r2SCAN+rVV10 run on perovskite-type SrTiO3 in which barium replaces 4 of the strontium atoms in 8 formula units, one quasi-random cell, (110) film at +2% biaxial strain, space group Cc (remark: not checked against measurements; for one orientation of the dopants) finished: maximum O displacement from the ideal position = 0.08 Å
r2SCAN+rVV10 run on CaTiO3 perovskite (1 Mg_Ti + 1 O vacancy per 8 f.u.), most stable of the configurations tested, unstressed, P1 space group (remark: not checked against measurements) finished: maximum O displacement from the ideal position = 0.55 Å
r2SCAN+rVV10 run on perovskite SrTiO3 with 2 Sn for Ti in 8 formula units, one quasi-random cell, stress-free, space group Cmc21 (remark: not checked against measurements; its symmetry isn't settled) finished: maximum O displacement from the ideal position = 0.43 Å
r2SCAN+rVV10 run on rutile-structured TiO2 with Ti-site co-substitution of 1 Al and 1 Ta per 16-f.u. supercell, lowest arrangement found, stress-free, space group Fmmm (remark: not checked against measurements) finished: maximum O displacement from the ideal position = 0.05 Å
r2SCAN+rVV10 run on perovskite SrTiO3 with 1 Zr for Ti in 4 formula units, (001) film clamped to the lattice of LaNiO3, space group P4 (remark: not checked against measurements; for one orientation of the dopants) finished: maximum O displacement from the ideal position = 0.48 Å